Calculated properties

[rigid-ion Morse (force field)] ZnMgO2 (Pmn2_1), under uniaxial strain of +3% in the [001] direction, other dimensions fixed: strain energy per atom = 4.981 meV/atom, tension-positive uniaxial stress = 4.556 GPa
[PBE+D3] GeSe, sheet, -0.5% biaxial strain in its plane: strain energy per atom = 0.391 meV/atom, mean in-plane 2D stress (positive = tensile) = -0.213 N/m
[PET-MAD-S 1.6 (machine-learned potential)] W6Nb (Fmmm), under uniaxial strain of -2% in the [100] direction: strain energy per atom = 6.136 meV/atom, tension-positive uniaxial stress = -6.071 GPa
[Stillinger-Weber (force field)] CdHgZn3S5 (R3m), -2.25% biaxial strain in the (11-20) plane: strain energy per atom = 10.14 meV/atom, average in-plane stress (tensile positive) = -3.420 GPa
[r2SCAN meta-GGA] Ag3La3Si2Ge (P-6), (0001) biaxial strain, ε = -1%: strain energy per atom = 1.875 meV/atom, average in-plane stress (tensile positive) = -1.172 GPa
[MEAM (force field)] TiNi4Al (F-43m), -1.6% biaxial strain in the (001) plane: strain energy per atom = 4.570 meV/atom, average in-plane stress (tensile positive) = -3.825 GPa
[RPBE] CdZnMg2O4 (P-4m2), under uniaxial strain of +1% in the [110] direction: strain energy per atom = 0.237 meV/atom, tension-positive uniaxial stress = 0.567 GPa
[MS2] Mg3Sb2 (P-3m1), +1% biaxial strain in the (11-20) plane, other dimensions held: strain energy per atom = 1.626 meV/atom, average in-plane stress (tensile positive) = 1.000 GPa
[DFT (PBEsol)] TiTa5C6 (Cmmm), under uniaxial strain of -0.75% in the [100] direction: strain energy per atom = 1.377 meV/atom, tension-positive uniaxial stress = -5.235 GPa
[MACE-MPA-0 (machine-learned potential)] LiC (Immm), (001) biaxial strain, ε = -1%: strain energy per atom = 1.098 meV/atom, average in-plane stress (tensile positive) = -1.522 GPa
[MACE-MPA-0 (machine-learned potential)] VNbTi2N4 (R3m), under biaxial strain of +3% in the (10-10) plane, other dimensions fixed: strain energy per atom = 29.02 meV/atom, average in-plane stress (tensile positive) = 15.08 GPa
[PET-OMat-S (machine-learned potential)] CrSBr, 2D sheet, in-plane uniaxial ε = +2.4%, ⊥ shortest lattice translation: strain energy per atom = 4.590 meV/atom, σ2D (uniaxial, tensile positive) = 2.083 N/m
[DFT (PBEsol)] GaYBa2S5 (Cmc2_1), under biaxial strain of -1.5% in the (010) plane, other dimensions fixed: strain energy per atom = 4.401 meV/atom, average in-plane stress (tensile positive) = -1.841 GPa
[SevenNet-0 (machine-learned potential)] AlScN2 (I4_1/amd), (001) biaxial strain, ε = -0.8%: strain energy per atom = 1.681 meV/atom, average in-plane stress (tensile positive) = -3.367 GPa
[PET-OMat-S (machine-learned potential)] HgK2O2 (I4/mmm), under uniaxial strain of +1% in the [110] direction: strain energy per atom = 0.240 meV/atom, tension-positive uniaxial stress = 0.334 GPa
[DFT-LDA] NiO, sheet, -1.5% biaxial strain in its plane (remark: doubtful): strain energy per atom = 10.33 meV/atom, mean in-plane 2D stress (positive = tensile) = -3.748 N/m
[DFT-LDA] cubic Na2S, (001) biaxial strain, ε = -0.8%: strain energy per atom = 0.650 meV/atom, average in-plane stress (tensile positive) = -0.558 GPa
[DFT (PBE)] SnHfZn2O6 (R3), (10-10) biaxial strain, ε = +1.6%: strain energy per atom = 3.959 meV/atom, average in-plane stress (tensile positive) = 3.469 GPa
[MACE-MPA-0+D3(BJ) (machine-learned potential)] orthorhombic ZnSiN2, under uniaxial strain of +1.5% in the [100] direction: strain energy per atom = 2.121 meV/atom, tension-positive uniaxial stress = 4.382 GPa
[DFT (PBE)] β-Ge3N4 (P63/m), +1.5% uniaxial strain along [1-100]: strain energy per atom = 1.723 meV/atom, tension-positive uniaxial stress = 2.845 GPa
[GFN1-xTB (tight binding)] MoWS2Se2 (Pm), (001) biaxial strain, ε = +1% (remark: doubtful: it relaxed to a cell whose proportions differ from the given one's by over 8%): strain energy per atom = 2.160 meV/atom, average in-plane stress (tensile positive) = 1.854 GPa
[MACE-MPA-0 (machine-learned potential)] LaLi4Rb (P6/mmm), under uniaxial strain of -1% in the [0001] direction (remark: doubtful: it relaxed to a cell whose proportions differ from the given one's by over 8%): strain energy per atom = 0.161 meV/atom, tension-positive uniaxial stress = -0.138 GPa
[r2SCANh] wurtzite CuCl (P6_3mc), under uniaxial strain of +0.8% in the [1-100] direction (remark: doubtful: it includes the strain energy of another functional's geometry): strain energy per atom = 0.367 meV/atom
[PET-OMAD-S (machine-learned potential)] Zr2SrBaO6 (P4/mmm), sheared by +6.75% between the [100] and [001] axes: strain energy per atom = 14.91 meV/atom, shear stress σs = 4.987 GPa
[rev-vdW-DF2] HfSSe (P3m1), under uniaxial strain of +0.75% in the [1-100] direction: strain energy per atom = 0.527 meV/atom, tension-positive uniaxial stress = 0.970 GPa
[DFT (PBEsol)] GaInSb2 (P3m1), (0001) biaxial strain, ε = -1%: strain energy per atom = 2.425 meV/atom, average in-plane stress (tensile positive) = -1.062 GPa
[WC] ZrTaSi2 (R-3m), (0001) biaxial strain, ε = +1% (remark: doubtful: it includes the strain energy of another functional's geometry): strain energy per atom = 0.971 meV/atom
[MACE-MPA-0 (machine-learned potential)] TiGeSi2N4O2 (P1), under uniaxial strain of -2.4% in the [010] direction: strain energy per atom = 3.598 meV/atom, tension-positive uniaxial stress = -3.518 GPa
[CHGNet 0.3.0 (machine-learned potential)] ZrN (P6_3/mmc), (0001) biaxial strain, ε = -1.5%: strain energy per atom = 6.347 meV/atom, average in-plane stress (tensile positive) = -5.114 GPa
[MACE-MPA-0 (machine-learned potential)] PbSn4Ge3 (Pm), sheared by +2.25% between the [010] and [001] axes: strain energy per atom = 0.427 meV/atom, shear stress σs = 0.194 GPa
[DFT (PBEsol)] Sn2GeSi (P-4m2), (001) biaxial strain, ε = -0.5%: strain energy per atom = 0.431 meV/atom, average in-plane stress (tensile positive) = -0.467 GPa
[PET-OMat-S (machine-learned potential)] ZrNbN2 (P-6m2), +4.5% uniaxial strain along [11-20]: strain energy per atom = 26.93 meV/atom, tension-positive uniaxial stress = 15.82 GPa